First-principles data

| crystal | symmetry | functional | E above hull [meV/atom] | E_coh per atom [eV/atom] | mass per unit volume [g/cc] | formation enthalpy with spin-orbit coupling [eV/atom] |
|---|---|---|---|---|---|---|
| LiSrTa2O6(OH) | Ama2 | r2SCAN | 19 | 6.33 | 6.56 | -2.870 |